With hybrid DFT (HSE06), we obtain for a Si–vacancy defect pair (Si_Al–Vac_N) in wurtzite aluminium nitride (charge +1, spin 1/2, about Cs symmetry, nucleus: Al with 4 N at 1.87 to 1.92 Å, 3.09 Å from the atom with the most spin, mean of 2 alike) a quadrupole coupling eQVzz/h of ²⁷Al of 3.68 MHz, a field-gradient asymmetry η of 0.62, a net spin on the atom (in its Voronoi cell) of 0.007 electrons, a net s spin on the atom (in its PAW sphere) of 0.002 electrons, a net p spin on the atom (in its PAW sphere) of 0.003 electrons and a net d spin on the atom (in its PAW sphere) of 0.002 electrons. Calculations on a Ta interstitial (Taᵢ) in α-aluminum(III) oxide (charge +2, spin 1/2, about Ci symmetry, nucleus: Al with 6 O at 1.82 to 2.02 Å, 3.71 Å from the atom with the most spin, mean of 4 alike) with r2SCAN on HSE06 geometries (remark: this charge is never the stable one) yield a quadrupole coupling eQVzz/h of ²⁷Al of -3.12 MHz and a net spin on the atom (in its Voronoi cell) of 0.003 electrons.